Simulation summary

Formula	Space group	System	Method	Remark	Result
ordered Mg₀.₅Zn₀.₅O	Pmc2₁	Zn-site Co (Co_{Zn}), atomically ordered alloy	DFT-r2SCAN	-	number of unpaired electrons in the +2 charge state 5; number of unpaired electrons in the +1 charge state 4; number of unpaired electrons in the 0 charge state 3; local magnetic moment on the Co atom in charge state +2, within its PAW sphere 3.16 μ_B; local magnetic moment on the Co atom in charge state +1, within its PAW sphere 2.99 μ_B; local magnetic moment on the Co atom in charge state 0, within its PAW sphere 2.61 μ_B
MgAl₂O₄ spinel	-	Mg-site Ru (Ru_{Mg})	DFT-r2SCAN	the spin is unsure	number of unpaired electrons in the +4 charge state 2; number of unpaired electrons in the +3 charge state 1; number of unpaired electrons in the +2 charge state 0.0; number of unpaired electrons in the +1 charge state 5; number of unpaired electrons in the 0 charge state 4; number of unpaired electrons in the -1 charge state 3
ordered Sc₀.₁₂₅Al₀.₈₇₅N	Cm	K interstitial defect (Kᵢ), atomically ordered alloy	DFT-r2SCAN	a lower state may be missing	number of unpaired electrons in the +1 charge state 0.0; number of unpaired electrons in the 0 charge state 1
1T-HfS₂	-	Mn interstitial defect (Mnᵢ)	r2SCAN+rVV10	a lower state may be missing	number of unpaired electrons in the +2 charge state 5; number of unpaired electrons in the +1 charge state 4; local magnetic moment on the Mn atom in charge state +2, within its PAW sphere 4.33 μ_B; local magnetic moment on the Mn atom in charge state +1, within its PAW sphere 4.17 μ_B
Al₇BN₈	Cm	B-site Bi (Bi_{B}), atomically ordered alloy	DFT-r2SCAN	-	number of unpaired electrons in the +2 charge state 0.0; number of unpaired electrons in the +1 charge state 1; number of unpaired electrons in the 0 charge state 0.0; number of unpaired electrons in the -2 charge state 0.0; local magnetic moment on the Bi atom in charge state +1, within its PAW sphere 0.06 μ_B
Aurivillius-phase SrBi₂Ta₂O₉	Cmc2₁	Sr-site Ir (Ir_{Sr})	DFT-r2SCAN	the spin is unsure	number of unpaired electrons in the +3 charge state 0.0; number of unpaired electrons in the +2 charge state 1; number of unpaired electrons in the +1 charge state 0.0; number of unpaired electrons in the -1 charge state 0.0; local magnetic moment on the Ir atom in charge state +2, within its PAW sphere 0.64 μ_B
tausonite (SrTiO₃)	-	W interstitial defect (Wᵢ)	DFT-r2SCAN	the spin is unsure; a lower state may be missing	number of unpaired electrons in the +3 charge state 1
ZrSiO₄	I4₁/amd	Zr-site Cr (Cr_{Zr})	DFT-r2SCAN	-	number of unpaired electrons in the +2 charge state 0.0; number of unpaired electrons in the +1 charge state 1; number of unpaired electrons in the 0 charge state 2; number of unpaired electrons in the -1 charge state 3; number of unpaired electrons in the -2 charge state 4; local magnetic moment on the Cr atom in charge state +1, within its PAW sphere 1.45 μ_B
rhombohedral BaTiO₃	-	Ba-site Mo (Mo_{Ba})	DFT-r2SCAN	the spin is unsure	number of unpaired electrons in the +4 charge state 0.0; number of unpaired electrons in the +3 charge state 1; number of unpaired electrons in the +2 charge state 2; number of unpaired electrons in the +1 charge state 3
ordered In₀.₇₅Al₀.₂₅As	P4̄3m	In-site Li (Li_{In}), atomically ordered alloy	r2SCAN+rVV10	the spin is unsure	number of unpaired electrons in the 0 charge state 2; number of unpaired electrons in the -1 charge state 1; number of unpaired electrons in the -2 charge state 0.0; local magnetic moment on the Li atom in charge state 0, within its PAW sphere 0.03 μ_B; local magnetic moment on the Li atom in charge state -1, within its PAW sphere 0.01 μ_B
ordered Ga₀.₅Al₀.₅Sb	P4̄m2	Al-site C (C_{Al}), atomically ordered alloy	r2SCAN+rVV10	-	number of unpaired electrons in the +1 charge state 0.0; number of unpaired electrons in the 0 charge state 1; number of unpaired electrons in the -1 charge state 0.0; local magnetic moment on the C atom in charge state 0, within its PAW sphere 0.12 μ_B
HfZrO4	P-1	Sc on Zr's site, an ordered alloy	DFT-r2SCAN	-	number of unpaired electrons in the +1 charge state 0.0; number of unpaired electrons in the 0 charge state 1; number of unpaired electrons in the -1 charge state 0.0
ordered Ga₀.₇₅Al₀.₂₅P	P4̄3m	Al-site Ca (Ca_{Al}), atomically ordered alloy	DFT-r2SCAN	-	number of unpaired electrons in the 0 charge state 1; number of unpaired electrons in the -1 charge state 0.0
BiSbTe₃	P2/m	Ru interstitial defect (Ruᵢ), atomically ordered alloy	r2SCAN+rVV10	the spin is unsure; a lower state may be missing	number of unpaired electrons in the +2 charge state 0.0; number of unpaired electrons in the +1 charge state 1; number of unpaired electrons in the -2 charge state 0.0; local magnetic moment on the Ru atom in charge state +1, within its PAW sphere 0.46 μ_B
zinc blende ZnSe	F4̄3m	Zn-site Ba (Ba_{Zn})	DFT-r2SCAN	-	number of unpaired electrons in the +1 charge state 1; number of unpaired electrons in the 0 charge state 0.0
alpha-Si₃N₄	P31c	Si-site Y (Y_{Si}), Wyckoff position 6c, coordinated by 4 N at an average distance of 1.74 Å	DFT-r2SCAN	the spin is unsure	number of unpaired electrons in the -3 charge state 0.0